1. reaction Mo(CH2CHCH2)Cp(CO)* → Mo(CH2CHCH2)(CO)* + (Cp)* on Mo(321): harmonic transition-state theory on rev-vdW-DF2 (remark: this method missed its lab check on barriers; an adsorbate's ring lies on the surface, and has nearly left its metal; the saddle is mainly another motion than the bond's breaking) log10 of the forward rate constant in s⁻¹ (200 °C) 10.7, log10 of the forward rate constant in s⁻¹ (300 °C) 11.0, log10 of the forward rate constant in s⁻¹ (400 °C) 11.3
2. the gas-phase ligand exchange Ni(acac)2 + SiH3N(CH3)2 → Ni(N(CH3)2)(acac) + SiH3OC(CH3)(CHC(CH3)(O)), acac: acetylacetonate: PW6B95-D3(BJ)//ωB97X-D3(BJ) (remark: not checked against measurements; a ground state's spin is unsure; a far lower saddle may exist) transition-state enthalpy at 298 K (relative to the separated reactants, triplet path, step 1 of 2) 42.7 kJ/mol
3. Si(111), with one OH on each top Si atom, ordered monolayer of the aminosilane C8H21NSi (O-H* + R-SiMe2(NMe2) → O-SiMe2R* + HNMe2, R = butyl), areal density 2.23 nm⁻², 2-molecule supercell: BEEF-vdW on rev-vdW-DF2 geometries (remark: not checked against measurements) reaction energy per molecule (from the uncoated surface and the gas, negative if favourable) -0.95 eV
4. Ru diffusion along the Σ5 (310)[001] symmetric tilt grain boundary in fcc Rh: r²SCAN (remark: this method missed its lab check) migration barrier of the pair of substitutional Ru and a vacancy on Rh sites (along [001]) 0.96 eV, migration barrier of the pair of substitutional Ru and a vacancy on Rh sites (along [1-30]) 1.11 eV, migration barrier of the Ru interstitial or interstitialcy (along [001]) 0.35 eV
5. 4H-silicon carbide (P6_3mc, no. 186), C self-interstitial next to an interstitial O atom, spin state with total moment 0 μB for defect charge +2 and 1 μB for defect charge +1: HSE (remark: such values missed their lab check) emission width at 0 K (electron capture at charge +2) 0.44 eV, emission width at 0 K (hole capture at charge +1) 0.45 eV
6. wurtzite zinc oxide (P6_3mc, no. 186), Ag dopant on a Zn site next to a Zn vacancy defect, charge 0, spin 1/2, about Cs symmetry, nucleus: Ag with 4 O at 1.89 to 2.29 Å, part of the defect, 4.58 Å from the atom with the most spin: DD-PBE0 on HSE06 geometries net spin on the atom (in its Voronoi cell) 0.000 electrons
7. Si-N hydrolysis at Si(NH2)2-NH in the silicon nitride model ring Si(NH2)2NH(SiH2NH)3 (aq), associative pathway in pure water, 3 extra explicit H2O: ωB97M-V/SMD//B3LYP-D4 (remark: this method missed its lab check; ωB97M-V's Si-N barriers are far below those from measured etch rates) Gibbs energy barrier at 25 °C (largest rise from the reactants or any minimum reached first) 85.1 kJ/mol, log10 of the Eyring rate per bond in s⁻¹ (25 °C, in pure water) -2.1
8. the reaction Cu(C2H5)* + H* → Cu* + C2H6* on Al/Cu-terminated η2-CuAl(001) (axes b < c < a): optB88-vdW//rev-vdW-DF2 (remark: this method puts whole depositions too far uphill) reaction energy (each species adsorbed separately) 0.12 eV